First-principles data

Task: estimate the LDA on r²SCAN+rVV10 geometries result for Hf in place of Zr at the 180° domain wall on (010) in polar orthorhombic (Pca21) Hf0.5Zr0.5O2 (with the tetragonal pattern kept and the polar layers in register, cations ordered in planes that alternate along c, charge 0, defect at (0.5, 0, 0.5) of the non-polar parent's cell, one defect per 53 Å² of wall) (remark: not checked against measurements).
Answer: binding energy of the defect to the domain wall, positive for attraction 0.000 eV and absolute energy difference between the two domains 0.001 eV

Q: What does HSE06 on r²SCAN+rVV10 geometries give for a substitutional B–Sc pair on Al sites at the 180° (21$\bar{3}$0) domain wall of wurtzite AlN (IDB* with kinks 2.5 u.c. apart, migration step = shift of the existing kinks, q = 0, r$_1$ = (0.333, 0.667, 0), r$_2$ = (-0.667, -0.333, 0) (fractional, nonpolar parent cell), A$_{wall}$ = 82 Å² per defect) (remark: not checked against measurements)?
A: The binding energy of the defect to the domain wall, positive for attraction is 0.266 eV and the absolute energy difference between the two domains is 0.000 eV.